Calculated properties

According to vdW-DF, TiLaO3 in I4/mcm has a density of states at the Fermi level of 0.533 states/eV per atom.
At the DFT (PBE) level, CrReO6 in P4/mmm (at 2.5 GPa) shows a density of states at the Fermi level of 0.310 states/eV per atom.
According to vdW-DF-cx, SnBiPd2 in P-6m2 has a density of states at the Fermi level of 0.419 states/eV per atom and a mean Fermi velocity of 7.745 10⁵ m/s.
At the PBE+D3(BJ) level, ReSnS2Se2 in P3m1 ([11-20] axis strained uniaxially by -2%) shows a density of states at the Fermi level of 0.474 states/eV per atom, an energy relative to the unstrained cell of 1.349 meV/atom and a uniaxial stress, positive in tension of -1.402 GPa.
According to LDA (VWN)+SOC, GaAs in P63/mmc (under 8 GPa) has a density of states at the Fermi level of 0.382 states/eV per atom.
According to DFT (PBEsol), Zn2Ta in Fd-3m ([111] axis strained uniaxially by -1%) has a density of states at the Fermi level of 0.363 states/eV per atom, an energy relative to the unstrained cell of 1.187 meV/atom and a uniaxial stress, positive in tension of -2.657 GPa.
At the PBE+D3(BJ) level, MoNbS4 in P-6m2 ((0001) in-plane biaxial strain of +3%, no out-of-plane cell relaxation) shows a density of states at the Fermi level of 0.479 states/eV per atom, an energy relative to the unstrained cell of 25.09 meV/atom and a mean in-plane stress, positive in tension of 7.016 GPa.
At the TPSS level, Ir2TlGe2 in P-3m1 (on the lattice of Ir2TlSi2) shows a density of states at the Fermi level of 0.226 states/eV per atom.